Calculated properties

r2SCAN meta-GGA predicts that vacancy-assisted Bi migration in elemental silver (Fm3̄m, #225) (on the Ag sublattice, in a pair with one Ag vacancy) (remark: this method missed its lab check on differences between solutes) has an activation energy of diffusion with equilibrium vacancies of 1.23 eV and an activation energy of diffusion at a fixed vacancy concentration of 0.39 eV.
r2SCAN meta-GGA predicts that Sn migration by the vacancy mechanism in Re (P63/mmc) (on Re's site, paired with a vacancy of Re) (remark: this method missed its lab check on differences between solutes) has an activation energy of diffusion with equilibrium vacancies of 4.73 eV and an activation energy of diffusion at a fixed vacancy concentration of 1.48 eV.
RPBE on r2SCAN geometries predicts that Na migration by the vacancy mechanism in RuTi (Pm-3m) (on Ru's site, paired with a vacancy of Ru, rich limits set by the pure elements or spontaneous vacancies, ignoring other compounds) (remark: the same calculation in r2SCAN missed its lab check; an upper bound; diffusion in real samples may be far faster) has an activation energy of diffusion with equilibrium vacancies (Ru-rich) of 6.20 eV and an activation energy of diffusion with equilibrium vacancies (Ti-rich) of 4.72 eV.
optB86b-vdW on r2SCAN geometries predicts that vacancy-assisted Al migration in dinickel silicide (Pnma, #62) (Ni-substitutional, in a pair with V_Ni, axes chosen so that c > a > b, rich limits at Δμi = 0 or zero vacancy formation energy, whichever is reached first, without other compounds) (remark: the same calculation in r2SCAN missed its lab check; diffusion in real samples may be far faster) has an activation energy of diffusion with equilibrium vacancies (Ni-rich) of 2.28 eV and an activation energy of diffusion with equilibrium vacancies (Si-rich) of 1.47 eV.
PBEsol on r2SCAN geometries gives vacancy-assisted Be migration in iridium (Fm3̄m, #225) (on the Ir sublattice, in a pair with one Ir vacancy) (remark: the same calculation in r2SCAN missed its lab check on differences between solutes) an activation energy of diffusion with equilibrium vacancies of 3.86 eV and an activation energy of diffusion at a fixed vacancy concentration of 2.02 eV.
PBEsol on r2SCAN geometries predicts that vacancy-assisted La migration in titanium (P6₃/mmc, #194) (on the Ti sublattice, in a pair with one Ti vacancy) (remark: the same calculation in r2SCAN missed its lab check on differences between solutes) has an activation energy of diffusion with equilibrium vacancies of 2.30 eV and an activation energy of diffusion at a fixed vacancy concentration of 0.08 eV.
RPBE on r2SCAN geometries gives vacancy-assisted Be migration in nickel disilicide (Fm3̄m, #225) (at a Si lattice site with a paired Si vacancy, rich limits bounded by the pure elements or by spontaneously forming vacancies, no competing compounds included) (remark: the same calculation in r2SCAN missed its lab check; an upper bound; diffusion in real samples may be far faster) an activation energy of diffusion with equilibrium vacancies (Ni-rich) of 1.62 eV and an activation energy of diffusion with equilibrium vacancies (Si-rich) of 2.09 eV.
optB86b-vdW on r2SCAN geometries gives vacancy-assisted Bi migration in Sc-Al compound ScAl (Pm3̄m, #221) (at an Al lattice site with a paired Al vacancy, rich limits bounded by the pure elements or by spontaneously forming vacancies, no competing compounds included) (remark: the same calculation in r2SCAN missed its lab check; the whole cell distorts, so it may depend on the cell's size; an upper bound; diffusion in real samples may be far faster) an activation energy of diffusion with equilibrium vacancies (Sc-rich) of 2.57 eV and an activation energy of diffusion with equilibrium vacancies (Al-rich) of 3.52 eV.